Calculated properties

P42/nmc ZrO2(100)/P-4m2 AlInAs2(100) [zincblende (110)] heterojunction by r2SCAN+rVV10 with HSE06 band edges -> valence band offset Ev(ZrO2) − Ev(AlInAs2) -3.99 eV, conduction band offset Ec(ZrO2) − Ec(AlInAs2) 0.30 eV
Cmcm Sr2Ta2O7(010)/Pnma SrHfO3(001) heterojunction by r2SCAN+rVV10 with HSE06 band edges -> valence band offset Ev(Sr2Ta2O7) − Ev(SrHfO3) -0.36 eV, conduction band offset Ec(Sr2Ta2O7) − Ec(SrHfO3) -1.74 eV